Calculated properties

rock salt-type MgO(001) covered by In(101) by r2SCAN+rVV10 (remark: this method failed a lab check: a work of adhesion's change between two substrates) => W<sub>sep</sub> 0.48 J m-2, work of adhesion (lesser of the work of separation and twice the metal surface energy) 0.48 J m-2, contact angle 95 °
RuAl(110) (Pm-3m)/SrN<sub>6</sub>(011) (Fddd) by r2SCAN+rVV10 with HSE06 band edges (remark: this method failed a lab check: a barrier's change between two metals on one substrate) => n-SBH 2.20 eV, p-SBH 2.71 eV
Si<sub>3</sub>N<sub>4</sub>(0001) (P6<sub>3</sub>/m)/CeO<sub>2</sub>(111) (Fm-3m) by r2SCAN+rVV10 => W<sub>sep</sub> 3.10 J m-2, minimum interfacial distance 1.66 Å, interface dipole potential 1.57 eV
largely disordered BeIr on an a-ZrO<sub>2</sub> substrate, interfacial oxygen 4.5 nm⁻² by r²SCAN (remark: a learned potential made the glass) => vacuum WF of the gate electrode with the dielectric removed 5.059 eV